Calculated properties

crystal, case, method, remark, "segregation energy relative to the equivalent site in bulk RuAl (negative if bound), most stable site [eV]"
Cl substituting for Ru at the Σ5 (210)[001] symmetric tilt grain boundary in CsCl-type RuAl, 0.84 solute atoms per nm², DFT-r2SCAN, not checked against measurements, -1.38